Simulation summary

formula & space group & system & functional & distance from the Li atom to its nearest neighbour, O (charge +3) [Å] & displacement of the Li atom from the lattice site (charge +3) [Å] & distance from the Li atom to its nearest neighbour, O (charge +2) [Å] & displacement of the Li atom from the lattice site (charge +2) [Å] & distance from the Li atom to its nearest neighbour, O (charge -2) [Å] & displacement of the Li atom from the lattice site (charge -2) [Å] \\
\hline
Aurivillius-phase SrBi$_2$Ta$_2$O$_9$ & Cmc2$_1$ & point defect Li$_\text{Bi}$ & r2SCAN meta-GGA & 1.93 & 1.41 & 1.92 & 1.50 & 2.00 & 0.76 \\